We ran DFT-PBEsol on monoclinic Pb3Sr2BaS6 [C2/m] and found that its CBM effective mass is 0.27 m0. We ran OFR2 on tetragonal aluminium thiophosphate [I-4] and found that its CBM effective mass is 0.77 m0. When Li2Be2PAs [P-6m2] is calculated with DFT-PBEsol, the CBM effective mass is 0.25 m0. We ran DFT-PBEsol on monoclinic Hg2CdMg3Te6 [C2/m] and found that its CBM effective mass is 0.13 m0. When orthorhombic BiScO4 [Cmmm] is calculated with HLE17, the CBM effective mass is 0.26 m0. When monoclinic WInN3 [P21/m] is calculated with DFT-PBEsol (remark: doubtful), the CBM effective mass is 0.93 m0. We ran DFT-PBEsol on tetragonal Rb2GeF4Br2 [I4/mmm] and found that its CBM effective mass is 0.62 m0. When Ge5S4Te [R-3m] is calculated with DFT-HSE06 (remark: doubtful), the CBM effective mass is 0.12 m0. When tetragonal Cd2GeSe4 [I-42m] is calculated with DFT-r2SCAN, the CBM effective mass is 0.19 m0. We ran DFT (LDA) on cubic ordered Hf0.75Zr0.25O2 [P-43m] and found that its CBM effective mass is 0.91 m0. When trigonal B2NP [P3m1] is calculated with N12, the CBM effective mass is 0.42 m0. We ran optPBE-vdW on monoclinic ordered PbS0.2Te0.8 [C2/m] (remark: doubtful) and found that its CBM effective mass is 0.14 m0. When trigonal RhCaO6I [P312] is calculated with DFT-PBEsol, the CBM effective mass is 1.09 m0. When CdGaAlSeS2Te [P1] is calculated with r2SCAN+SOC, the CBM effective mass is 0.22 m0. When monoclinic Tl2MgCaI6 [Pm] is calculated with DFT (LDA), the CBM effective mass is 0.51 m0. We ran DFT-HSE06 on rhombohedral sodium lanthanum titanate [R3] and found that its CBM effective mass is 0.88 m0. We ran DFT-PBEsol on rhombohedral IrLiSSe [R3m] and found that its CBM effective mass is 0.29 m0. We ran DFT-r2SCAN on orthorhombic ordered GaP0.8Sb0.2 [Imm2] (remark: doubtful) and found that its CBM effective mass is 0.30 m0. We ran mTASK on tetragonal AlAg2BS4 [I-4] and found that its CBM effective mass is 0.42 m0. We ran DFT-r2SCAN on tetragonal Na2RbOCl [P4/mbm] and found that its CBM effective mass is 0.40 m0. We ran DFT-HSE06 on tetragonal ordered Hg0.5Zn0.5Se [I-42d] and found that its CBM effective mass is 0.07 m0. When trigonal TiSi2C3 [P3m1] is calculated with GLLB-SC (remark: doubtful), the CBM effective mass is 0.98 m0. We ran DFT-PBEsol on monoclinic Y2LaCs3S6 [Cm] (remark: doubtful) and found that its CBM effective mass is 0.58 m0. When KNbO2 [R3m] is calculated with vdW-DF3-opt2 (remark: doubtful), the CBM effective mass is 0.73 m0.